Simulation summary

Bi10Mo3O24 (C2) was studied in r2SCAN, where its enthalpy of formation equals -1.63 eV per atom.
Sn5Nb3O12F (P63/m) was studied in r2SCAN, where its enthalpy of formation equals -2.01 eV per atom.
MgIn2GeN4 (Pmn21) was studied in r2SCAN, where its enthalpy of formation equals -0.40 eV per atom.
Within r2SCAN, monoclinic Ho2IrGa3 (Cm, No. 8) is found to have an enthalpy of formation of -0.84 eV per atom.
tetragonal Zr2Cu2Ga3 (I4/mmm, No. 139) was studied in r2SCAN, where its enthalpy of formation equals -0.23 eV per atom.
cubic V3Mn4Al (Im-3m, No. 229) was studied in r2SCAN, where its enthalpy of formation equals -0.30 eV per atom.
Within r2SCAN, DyAl (Pm-3m) is found to have an enthalpy of formation of -0.45 eV per atom.
Ag3Ge5P6 (I-43m) was studied in r2SCAN, where its enthalpy of formation equals -0.05 eV per atom.
Within r2SCAN, cubic HfGa (Fm-3m, No. 225) is found to have an enthalpy of formation of -0.19 eV per atom.
Within PBEsol, orthorhombic Y2TiN3 (Immm, No. 71) is found to have an enthalpy of formation of -1.74 eV per atom.
Within HSE06+D3, CuAlTeSe (Cc) is found to have an enthalpy of formation of -0.57 eV per atom.
triclinic Li24Nb7WO28 (P1, No. 1) was studied in r2SCAN, where its enthalpy of formation equals -2.40 eV per atom.
trigonal SrMg2Bi2 (P-3m1, No. 164) was studied in r2SCAN, where its enthalpy of formation equals -0.76 eV per atom.
Within r²SCAN+rVV10, hexagonal La3AgSiSe7 (P63, No. 173) is found to have an enthalpy of formation of -1.68 eV per atom.
3R delafossite YCuO2 was studied in HSE06, where its enthalpy of formation equals -2.53 eV per atom.
triclinic Ca2As2O7 (P-1, No. 2) was studied in r2SCAN, where its enthalpy of formation equals -2.26 eV per atom.